α-gallium sesquioxide [R-3c, no. 167], interstitial F atom by r2SCAN → Bader charge of the F atom (defect charge +3) -0.77 e, Bader charge of the F atom (defect charge +1) -0.79 e, Bader charge of the F atom (defect charge -1) -0.81 e
pair of neutral C and V atoms in vacuum, b = 0 trajectory on the lowest electronic state found, as a function of relative translational energy by scalar-relativistic LDA (remark: not checked against measurements) → distance of closest approach (at 1000 eV) 0.3276 Å, distance of closest approach (at 3000 eV) 0.2007 Å
α-cristobalite SiO2(101) surface with 4.9 single silanols/nm², etch step (*O)3Si(OCH3) + HF(g) → (*O)2SiF(OCH3) + *OH (HF breaking the Si-O back bond), 1.63 nm² supercell by HSE06-D3(BJ)//r2SCAN+rVV10 with a ωB97M-V cluster correction (remark: r2SCAN+rVV10 missed its lab check on barriers) → activation barrier (from the adsorbed state) 1.66 eV, transition-state energy (relative to the separated reactants) 0.97 eV, reverse barrier 0.62 eV
bare monoclinic HfO2(-111), reaction Hf(NEtMe)4 → Hf(NEtMe)3* + NEtMe* (dissociative adsorption), 1.31 nm² cell by r2SCAN+rVV10 → length of the new Hf-O bond in the product 2.00 Å, length of the new N-Hf bond in the product 2.12 Å
CuAl [C2/m, no. 12], chemical (antisite) disorder, degree of long-range order η = 0.76, 1 for perfect order, 0 for a random alloy by PBEsol → typical distance from Al to the nearest Al 2.73 Å, typical distance from Al to the nearest Cu 2.44 Å, typical distance from Cu to the nearest Cu 2.52 Å
anatase-type TiO2 containing 1 oxygen vacancy and 1 Ti-site Be for every 16 formula units, stress-free P1 structure, lowest-energy arrangement identified, parent anatase axes, a ≤ b by r2SCAN+rVV10 (remark: not checked against measurements; the cell is polar, so this may be a frozen ferroelectric's response; includes local shifts around the defects) → ionic polarization from formal charges 6.2 μC/cm²
bilayer of a-HfO2 on top of a-In2O3, added F atom (bonded to 1 Hf at 2.09 Å and 2 In at 2.29 to 2.31 Å; 0.3 Å into the amorphous In2O3 from the interface) at an O vacancy with added 2 F (charge 0; 0.8 Å into the amorphous In2O3 from the interface) in a stack by r2SCAN ΔSCF on HSE06 geometries (remark: atoms' shifts narrowly missed their lab check; one small model of the interface) → core-level F 1s binding energy (from the valence band maximum of amorphous In2O3, calibrated to one measured line) 682.93 eV
a vacancy of Pt beside a vacancy of Se in free-standing monolayer 1T-PtSe2 by r2SCAN+rVV10 + spin-orbit coupling (remark: an unsure charge correction; such values missed their lab check) → transition level above valence band (+2/+1) -0.78 eV, transition level below conduction band (+2/+1) 2.17 eV, transition level relative to the vacuum level (+2/+1) -6.53 eV, transition level above valence band (-1/-2) 1.88 eV, transition level below conduction band (-1/-2) -0.49 eV, transition level relative to the vacuum level (-1/-2) -3.87 eV
diamond cubic elemental silicon [Fd-3m, no. 227], N on a lattice site adjacent to Pt on a lattice site, charge 0, spin 1/2, about C1 symmetry, nucleus: Pt with 3 Si at 2.33 to 2.37 Å and 1 N at 2.48 Å, part of the defect and with the most spin by DD-PBE0 on HSE06 geometries (remark: transition-metal guests' couplings missed their lab check; this charge is never the stable one; much of the isotropic part may be the PAW potential's error; the orbital term is left out, and may be large) → isotropic ¹⁹⁵Pt hyperfine coupling a -211 MHz
Hf0.5Zr0.5O2:(La,W) in the polar Pca2₁ phase, on 12.5% and 6.25% of cation sites respectively, zero external stress, one Hf13Zr13La4W2O64 SQS supercell, one domain, index 1 for the long axis and 3 for the polar axis, pointing along P relative to fluorite by r2SCAN (remark: not checked against measurements) → piezoelectric constant e33 -1.93 C/m², piezoelectric constant e31 -2.97 C/m², piezoelectric constant e32 -1.39 C/m², piezoelectric constant e15 -0.31 C/m², piezoelectric constant e24 0.28 C/m²
gaseous SO, name: sulfur monoxide by ωB97M-V without VV10//ωB97X-D3(BJ) → dipole moment 1.58 D
the reaction CH2C* → CH2* + C* on Si-terminated PtSi(011) (axes b < a < c) by harmonic transition-state theory on rev-vdW-DF2 (remark: this method missed its lab check on barriers; the surface itself rearranges) → log10 of the forward rate constant in s⁻¹ (200 °C) -12.2, log10 of the forward rate constant in s⁻¹ (300 °C) -7.8, log10 of the forward rate constant in s⁻¹ (400 °C) -4.7
glassy InGaZnO4, In atom (neighbours O at 2.04, 2.14, 2.19 and 2.19 Å; nearest metal Zn at 3.13 Å; 1.96 Å from the defect) with the most spin in its sphere at an O vacancy (charge +1; the missing O was bonded to 3 In and 1 Zn; nearest metals Zn at 1.8 Å, In at 2.0 Å, In at 2.3 Å, In at 2.5 Å and Ga at 3.6 Å) by r2SCAN (remark: a learned potential made the glass; this form is never the stable one in HSE06) → net s spin on the atom (in its PAW sphere) 0.035 electrons, net p spin on the atom (in its PAW sphere) 0.037 electrons, net d spin on the atom (in its PAW sphere) 0.012 electrons
non-crystalline In–Ga–Zn oxide with [In]:[Ga]:[Zn] = 4:1:1, O atom (bonded to 3 In and 1 Zn; 3.50 Å from the defect) at an O vacancy (charge 0; the missing O was bonded to 1 In and 2 Ga; nearest metals Ga at 1.4 Å, In at 1.9 Å, Ga at 2.0 Å, In at 3.5 Å and In at 3.6 Å) by HSE06 on r2SCAN geometries (remark: such values missed their lab check; a learned potential made the glass) → quadrupole coupling C_Q of ¹⁷O 3.03 MHz
wurtzite gallium mononitride, N-on-Ga antisite defect, net spin moment: 1 μB for charge +1, 0 μB for charge 0 by DD-r2SCAN + one-dimensional multiphonon theory with HSE06 coupling (remark: other routes probably dominate; depends on where the coupling is taken; such values missed their lab check badly, and real capture can be far faster) → direct multiphonon capture cross-section at 300 K (electron capture at charge +1) 6.1e-20 cm²
α-aluminum(III) oxide, Sn replacing Al, in the q = -1 charge state by PBEsol → on-site force constant of Sn (softest direction) 10.5 eV/Å², on-site force constant of Sn (intermediate direction) 19.9 eV/Å², on-site force constant of Sn (stiffest direction) 19.9 eV/Å²
OsI + I⁻ channel of DEA to gaseous OsI2 by PBE0-D3(BJ)//ωB97X-D3(BJ) (remark: not checked against measurements; includes a large, rough spin-orbit shift) → thermochemical threshold energy at 0 K 0.10 eV
4H-carborundum, As replacing C, 4H polytype, C(h) site, q = +1, no phonon-carrier scattering, defect concentration 1×10²⁰ cm⁻³, directionally averaged by HSE06 (partly with r2SCAN force constants) + T-matrix and Boltzmann transport (remark: the same calculation in r2SCAN missed its lab check on dopants that give free carriers; the defect's scattering is probably a little low) → lattice thermal conductivity at 300 K (with only the defect's force-constant change) 349 W/(m K)
bond-breaking step that turns adsorbed CH3CH(CH2)CH3 into adsorbed CH3C(CH2)CH3 plus hydrogen adatom on Al/Rh-terminated RhAl(110) by rev-vdW-DF2 → C-H distance in the transition state (breaking bond) 1.39 Å, magnitude of the transition state's imaginary frequency (rigid slab) 391 cm-1, net Bader charge on the adsorbate in the transition state -0.12 e, zero-point correction to the forward barrier -0.12 eV
free pair of neutral cobalt atoms, b = 0 trajectory on the lowest electronic state found, as a function of relative translational energy by scalar-relativistic CCSD(T) (remark: not checked against measurements) → distance of closest approach (at 1 eV) 1.668 Å, distance of closest approach (at 3 eV) 1.540 Å, distance of closest approach (at 10 eV) 1.351 Å, distance of closest approach (at 30 eV) 1.145 Å, distance of closest approach (at 100 eV) 0.917 Å, distance of closest approach (at 300 eV) 0.713 Å
clean monoclinic ZrO2(-111), ordered monolayer of the phosphonic acid C8H19O3P (R-PO(OH)2 → RPO3H* + H*, R = octyl, H* on a surface anion), 4.51 molecules per square nanometre, with 2 in the computational cell by optB88-vdW on rev-vdW-DF2 geometries (remark: not checked against measurements; a proton has passed between the heads, so the equation gives their average form) → reaction energy per molecule (from the uncoated surface and the gas, negative if favourable) -3.44 eV
NbC (columbium carbide) [Fm-3m, no. 225], γ-line for a rigid shift of 1/2[1-10] on the (110) plane by r2SCAN (remark: not checked against measurements) → unstable stacking fault energy (relaxed only along the normal) 1477 mJ/m², fraction of the slip at the energy's maximum (relaxed only along the normal) 0.5, greatest restoring stress (relaxed only along the normal) 22.46 GPa
hcp Ru (22-41)[1-100] symmetric tilt boundary by r2SCAN + Landauer transport (remark: this method missed its lab check) → specific resistance 0.448 fΩ m², mean electron reflection probability 40.4 %, Landauer conductance per area 0.9009 ×10¹⁵ S/m²
gas-phase reaction NbCl5(NH2Me) → NbCl5 + MeNH2 by PBE0-D3(BJ) (remark: not checked against measurements) → bond dissociation enthalpy at 298 K 116.7 kJ/mol, reaction entropy at 298 K and 1 bar 157 J/(mol K)